CuPt-ordered GaAlAs2 [R3m] by DFT-r2SCAN (remark: signs depend on the cell's orientation) → electrons' part of the Pockels coefficient (r22) 2.16 pm/V, electrons' part of the Pockels coefficient (r33) -2.29 pm/V, electrons' part of the Pockels coefficient (r13) 1.44 pm/V, electrons' part of the Pockels coefficient (r51) 1.47 pm/V
BaAg₂SnSeS₃ [P1] by r2SCAN and r2SCAN+rVV10 (remark: signs depend on the cell's orientation) → electrons' part of the Pockels coefficient (r43) 0.95 pm/V, electrons' part of the Pockels coefficient (r53) 0.53 pm/V, electrons' part of the Pockels coefficient (r22) -0.77 pm/V, electrons' part of the Pockels coefficient (r11) -0.67 pm/V, electrons' part of the Pockels coefficient (r32) 0.83 pm/V, electrons' part of the Pockels coefficient (r21) 0.56 pm/V
Ba2Sr2BiSbO [I4mm] by r2SCAN and r2SCAN+rVV10 (remark: signs depend on the cell's orientation) → electrons' part of the Pockels coefficient (r13) -0.03 pm/V, electrons' part of the Pockels coefficient (r33) -0.77 pm/V, electrons' part of the Pockels coefficient (r51) -0.03 pm/V
ZnGaAlS4 [I-4] by DFT-r2SCAN (remark: signs depend on the cell's orientation) → electrons' part of the Pockels coefficient (r63) -1.74 pm/V, electrons' part of the Pockels coefficient (r41) -1.71 pm/V, electrons' part of the Pockels coefficient (r51) 0.22 pm/V, electrons' part of the Pockels coefficient (r13) 0.22 pm/V
Bi₄V₂O₁₁ [Cm] by DFT-r2SCAN (remark: signs depend on the cell's orientation) → electrons' part of the Pockels coefficient (r11) -0.95 pm/V, electrons' part of the Pockels coefficient (r62) -0.72 pm/V, electrons' part of the Pockels coefficient (r33) 1.19 pm/V, electrons' part of the Pockels coefficient (r21) -0.70 pm/V, electrons' part of the Pockels coefficient (r42) 0.81 pm/V, electrons' part of the Pockels coefficient (r31) 0.30 pm/V
SrAg₂SiSe₄ [I222] by r2SCAN and r2SCAN+rVV10 (remark: signs depend on the cell's orientation) → electrons' part of the Pockels coefficient (r52) 0.33 pm/V, electrons' part of the Pockels coefficient (r41) 0.35 pm/V, electrons' part of the Pockels coefficient (r63) 0.29 pm/V
IrSbTe [P2₁3] by DFT-r2SCAN (remark: signs depend on the cell's orientation) → electrons' part of the Pockels coefficient (r41) 0.42 pm/V
Be₂GeSiP₄ [I4̄] by DFT-r2SCAN (remark: signs depend on the cell's orientation) → electrons' part of the Pockels coefficient (r63) -1.28 pm/V, electrons' part of the Pockels coefficient (r41) -1.27 pm/V, electrons' part of the Pockels coefficient (r51) 0.05 pm/V, electrons' part of the Pockels coefficient (r13) 0.05 pm/V
CuInGeS4 [I-4] by DFT-r2SCAN (remark: signs depend on the cell's orientation) → electrons' part of the Pockels coefficient (r51) -3.67 pm/V, electrons' part of the Pockels coefficient (r13) -3.73 pm/V, electrons' part of the Pockels coefficient (r41) -1.84 pm/V, electrons' part of the Pockels coefficient (r63) -1.87 pm/V
SrAl4S7 [Pmn21] by DFT-r2SCAN (remark: signs depend on the cell's orientation) → electrons' part of the Pockels coefficient (r33) 1.09 pm/V, electrons' part of the Pockels coefficient (r23) -0.38 pm/V, electrons' part of the Pockels coefficient (r13) -0.39 pm/V, electrons' part of the Pockels coefficient (r51) -0.39 pm/V, electrons' part of the Pockels coefficient (r42) -0.38 pm/V
Zn₃Te₂Se [Cc] by r2SCAN and r2SCAN+rVV10 (remark: signs depend on the cell's orientation) → electrons' part of the Pockels coefficient (r33) 3.49 pm/V, electrons' part of the Pockels coefficient (r21) 2.45 pm/V, electrons' part of the Pockels coefficient (r62) 2.44 pm/V, electrons' part of the Pockels coefficient (r11) -2.42 pm/V, electrons' part of the Pockels coefficient (r42) -1.73 pm/V, electrons' part of the Pockels coefficient (r51) -1.71 pm/V
Bi₃(TeO₆)(BO₃) [P6₃] by DFT-r2SCAN (remark: signs depend on the cell's orientation) → electrons' part of the Pockels coefficient (r33) 1.22 pm/V, electrons' part of the Pockels coefficient (r13) 0.28 pm/V, electrons' part of the Pockels coefficient (r51) 0.28 pm/V, electrons' part of the Pockels coefficient (r41) 0.00 pm/V
AsTeS2 [P1] by r2SCAN and r2SCAN+rVV10 (remark: signs depend on the cell's orientation) → electrons' part of the Pockels coefficient (r22) 2.59 pm/V, electrons' part of the Pockels coefficient (r33) 1.70 pm/V, electrons' part of the Pockels coefficient (r62) 0.13 pm/V, electrons' part of the Pockels coefficient (r42) 1.40 pm/V, electrons' part of the Pockels coefficient (r23) 1.06 pm/V, electrons' part of the Pockels coefficient (r12) 0.26 pm/V
In₂Se₅ [Cc] by r2SCAN and r2SCAN+rVV10 (remark: signs depend on the cell's orientation) → electrons' part of the Pockels coefficient (r11) 5.61 pm/V, electrons' part of the Pockels coefficient (r31) -0.50 pm/V, electrons' part of the Pockels coefficient (r53) -0.47 pm/V, electrons' part of the Pockels coefficient (r23) -0.12 pm/V, electrons' part of the Pockels coefficient (r21) -0.10 pm/V, electrons' part of the Pockels coefficient (r62) -0.09 pm/V
Y₃ScO₆ [Cmc2₁] by DFT-r2SCAN (remark: signs depend on the cell's orientation) → electrons' part of the Pockels coefficient (r33) 0.98 pm/V, electrons' part of the Pockels coefficient (r13) -0.88 pm/V, electrons' part of the Pockels coefficient (r51) -0.84 pm/V, electrons' part of the Pockels coefficient (r42) -0.43 pm/V, electrons' part of the Pockels coefficient (r23) -0.46 pm/V
Zn₂InTaN₄ [Pmn2₁] by DFT-r2SCAN (remark: signs depend on the cell's orientation) → electrons' part of the Pockels coefficient (r33) -1.39 pm/V, electrons' part of the Pockels coefficient (r51) 0.97 pm/V, electrons' part of the Pockels coefficient (r13) 1.00 pm/V, electrons' part of the Pockels coefficient (r23) 0.92 pm/V, electrons' part of the Pockels coefficient (r42) 0.85 pm/V